Crystal	Case	Theory	Remark	Result
the reaction AlCl3F* → AlCl2F* + Cl* on Al-terminated Al3Ti(110)	-	RPBE//rev-vdW-DF2	the top lies below the separated reactants or products	ETS − EIS, with the adsorbed reactant as initial state -0.01 eV
interstitial O in a stack of amorphous HfO2 sandwiched between TiN(001) electrodes	in the electrode, 3.2 Å from interface 1, 8.6×10¹³ cm⁻²	HSE	one site in one model	Bader charge of the O atom -1.20 e
gas-phase reaction AlMe2(StBu) → AlMe2(SH) + Me2C=CH2	-	PBE0-D3(BJ)	not checked against measurements	single-step enthalpy barrier at 298 K 217.6 kJ/mol; one-step activation entropy at 298 K and 1 bar 25 J/(mol K)
H-saturated Si(100)-2×1 (two H per dimer, one on each Si)	gain peak (mostly the C-H stretch of CH bonded to two C and Hf) in the infrared difference spectrum (after less before, reacting groups only, field normal to the surface, 20 cm-1 line width) of the step Si-H* + HfCp(NMe2)3 → Si-Hf(C5H5)(NMe2)2* + HNMe2, 1.2 nm² supercell	r2SCAN+rVV10	not checked against measurements; this method's intensities are noisy on Si and Ge, and weak ones by twofold or more; the product may have lower forms	increase in IIR per cell, reported as one line of the same peak amplitude 1.2 km/mol